Computed values

We ran DFT-r2SCAN on rhombohedral TiHfCd2O6 (R3, No. 146) (ε_[0001] = +3%, uniaxial) and found that its CBM effective mass is 0.82 m_0.
We ran SCAN on tetragonal PdNb (P4/nmm, No. 129) and found that its density of states within about 0.2 eV of the Fermi energy is 0.683 states/eV per atom and its average Fermi velocity is 4.120 10⁵ m/s.
We ran r2SCAN+rVV10 on trigonal ReMoTiS6 (P3m1, No. 156) (at 2 GPa) and found that its lattice parameter along the a axis is 3.229 angstrom, its c lattice constant is 17.41 angstrom, its volumetric mass density is 5.519 g/cm^3, its avg. NN distance rNN is 2.397 angstrom, its minimum distance from Ti to its nearest neighbors is 2.391 angstrom and its distance from titanium to the furthest atom in its first coordination sphere is 2.410 angstrom.
We ran r2SCAN+SOC on tetragonal Zn2Ir2La (I4/mmm, No. 139) (under +5.4% shear between [100] and [001]) and found that its density of states within about 0.2 eV of the Fermi energy is 0.466 states/eV per atom.
We ran optB88-vdW on cubic SrC6 (Pm-3m, No. 221) (remark: doubtful) and found that its density of states within about 0.2 eV of the Fermi energy is 0.350 states/eV per atom.
When C9H9ClO3 (P21) (at 0.5 GPa) is calculated with HSE06+D3(BJ), the calculated band gap is 4.3 eV.
When PtS2Cl6 (P-1) is calculated with r2SCAN+D3(BJ), the V/N is 25 Å³/atom.
We ran vdW-DF-cx on triclinic Zn3MgCdO5 (P1, No. 1) (ε_[010] = +2.4%, uniaxial) and found that its calculated band gap is 0.9 eV.
We ran DFT-PBEsol on tetragonal NiScNS (P4/mmm, No. 123) and found that its reflectance at 589 nm is 41.62 %, its 589 nm refractive index is 1.497, its optical constant k at λ = 589 nm is 2.006, its 193 nm refractive index is 1.726 and its optical constant k at λ = 193 nm is 1.558.
We ran DFT-r2SCAN on LaRu2AsP (I4mm) and found that its ΔHf is -1.0 eV/atom.
We ran DFT-r2SCAN on C8H10N2 (P21/c) (at 4 GPa) and found that its hole effective mass (harmonic mean over directions) is 1.323 m_0.
We ran DFT-PBEsol on orthorhombic PbSiGe2 (Amm2, No. 38) (ε_[100] = +1.6%, uniaxial) and found that its V/N is 26 Å³/atom.
We ran N12 on Sc3GeN (Pm-3m) (at 3 GPa) and found that its density of states within about 0.2 eV of the Fermi energy is 0.550 states/eV per atom.
We ran r2SCAN+SOC on tetragonal AlCd2Cu5 (I4/mmm, No. 139) and found that its calculated band gap is 0.0 eV.
We ran DFT-HSE06 on orthorhombic Al2Ru (Fddd, No. 70) and found that its calculated Eg (direct) is 1.736 eV.
We ran DFT (LDA) on a sheet of Hg6TeS3Se2 (+1.6% biaxial strain in its plane) and found that its hole effective mass (harmonic mean over directions) is 0.252 m_0.